Calculated properties

With transition-state theory on r2SCAN+rVV10, we obtain for bis(ethylcyclopentadienyl)ruthenium adsorbed on (-111) facet of monoclinic HfO2 bearing 2.3 terminal and 2.3 bridging hydroxyl (OH) groups per square nanometer (cell footprint 1.31 nm², gas pressure set to 10 Pa) (remark: not checked against measurements) a log10 θ_eq of the intact molecule at 250 °C, neglecting reactions of -3.6.
With rev-vdW-DF2//r2SCAN+rVV10, we obtain for the reaction RuO4 → RuO3* + O* at a full inhibitor layer of 1-octanethiol (bound by OctSH → C8H17S* + ½ H2; 5.6 per nm²), less one molecule per cell, on TiN (100), bare (supercell area of 1.78 nm²) (remark: not checked against measurements; from a constrained structure, not a true saddle; the reference layer relaxed to a lower form) an apparent barrier (transition state vs. separated reactants) of -3.61 eV, an activation energy from the adsorbed state of 1.15 eV and a ΔE‡ shift of the TS level by the inhibitor (inhibited − uninhibited, best site on each) of 2.01 eV.